DFT results

amorphous SiO2 with 2.1 OSiMe3 and 2.1 OH per nm², band of the rock of CH3 bonded to Si (the 3rd highest in wavenumber of 3 such; 4 modes per cell), 1.5 nm² cell / rev-vdW-DF2 (remark: such values missed their lab check in r2SCAN+rVV10; one small patch, and a learned potential made the glass) / intensity-weighted centroid of the harmonic frequencies: 668 1/cm